DFT results

When the (010) surface of orthorhombic Ti-Co-Ni-Al compound TiCoNi2Al2 [No. 38] (4.1 Å slab) is calculated with EAM (force field), the surface energy is 1.32 J/m².
We ran LDA on the (11-20) surface of rhombohedral NaBiTe2 (sodium bismuth telluride) [No. 160] (10.5 Å slab) and found that its ionization potential is 5.16 eV.
We ran r²SCAN on monoclinic HfZrTi2Ge4Si4 [No. 5] and found that its energy of formation is -0.43 eV per atom.
We ran PBE on a neutral vacant Ti site (site 2 of 3) in monoclinic ZrTi5N6 (zirconium titanium nitride) [No. 12] (periodic cell with 36 atoms) and found that its density of states within about 0.4 eV of the Fermi level is 0.353 states/eV per atom.
When a (10-10)-oriented film of ZrN (zirconium nitride) (~11 Å thick, outermost N replaced by As) is calculated with LDA (remark: doubtful), the density of states within about 0.2 eV of the Fermi level is 0.407 states/eV per atom.
We ran PET-OMat-S+D3(BJ) (machine-learned potential) on a neutral vacant S site (next to 3 Sn) in trigonal TiSn2S4Se2 [No. 164] (36-atom cell, chemical potentials of the pure elements) and found that its defect formation energy is 2.13 eV.
When the (100) surface of orthorhombic FeAlF5 (iron aluminum fluoride) [No. 71] (5.4 Å slab) is calculated with PBEsol, the net moment is 0.57 μB per atom.
We ran BLYP on the (110) surface of zinc-blende SiGe (5.9 Å thick hydrogen-passivated film) and found that its electron affinity is 3.05 eV.
When the (11-20) surface of wurtzite AlP [P63mc] (11.7 Å film) is calculated with HSE06@PBE, the ionization potential is 6.23 eV.
When the (111) surface of antifluorite Rb2S [Fm-3m] (13.6 Å film) is calculated with PBE+D4 (remark: doubtful: it includes the strain energy of another functional's geometry), the surface energy is 0.16 J/m².
When the (11-20) surface of PdNi [P-6m2] (6.6 Å film) is calculated with PBEsol, the work function is 4.68 eV.
When a substitutional In impurity at the Ti site (site 2 of 2) in trigonal Ti2Si3C5 [No. 156] (1 in every 6 substituted) is calculated with PBE, the lattice constant a is 3.186 Å, the lattice constant c is 13.42 Å, the mean distance from the doped site to its 4 nearest neighbours is 2.203 Å and the change in volume per atom is 1.648 %.
When the (010) surface of Ca2GaSb [Amm2] (4.6 Å film) is calculated with PBEsol, the work function is 3.24 eV.
When a two-dimensional crystal of monoclinic Mo2SSe2Te [No. 11] (2L) is calculated with r2SCAN+D3(BJ), the computed smallest direct gap is 1.445 eV.
When the (100) surface of monoclinic CrPAs [No. 12] (10.9 Å slab) is calculated with PBEsol (remark: doubtful), the surface energy is 1.52 J/m².
When bulk Ga0.5In0.5P (CuPt-ordered, R3m) is measured, the band gap is 1.85 eV (298 K, ordered alloy, smallest gap observed). We ran PBEsol on the (11-20) surface of CuPt-ordered InGaP2 [No. 160] (10.0 Å slab) and found that its computed band gap is 0.94 eV.
When orthorhombic La-Au compound LaAu [No. 63] is calculated with SevenNet-0 (machine-learned potential), the volume is 28.2 Å³ per atom.
We ran LDA on a two-dimensional crystal of monoclinic NbW2S6 (niobium tungsten sulfide) [No. 8] (1-layer slab) (remark: doubtful: it includes the strain energy of another functional's geometry) and found that its energy of formation is -1.02 eV per atom.
We ran HSE06 on monoclinic In2YAl3N6 (indium yttrium aluminum nitride) [No. 8] and found that its computed band gap is 2.67 eV.
We ran PBEsol on the (11-20) surface of rhombohedral Na2TaNbO6 (sodium tantalum niobium oxide) [No. 148] (8.2 Å slab) and found that its ionization potential is 6.52 eV.
When Ni3Au3Sn2 [R-3m] is calculated with r²SCAN, the lattice constant a is 4.316 Å and the lattice constant c is 24.15 Å.
When neutral interstitial P in cubic AlIn3P4 (aluminum indium phosphide) [No. 215] (32-atom cell, chemical potentials of the pure elements) is calculated with r²SCAN, the defect formation energy is 3.03 eV.
When the (110) surface of B2 MgAu [No. 221] (4.6 Å slab) is calculated with PBEsol, the surface energy is 0.97 J/m².
When the (11-20) surface of trigonal Ba-Ga-Sn compound BaGa4Sn [No. 156] (4.8 Å slab) is calculated with r²SCAN (remark: doubtful: it includes the strain energy of another functional's geometry), the surface energy is 0.43 J/m².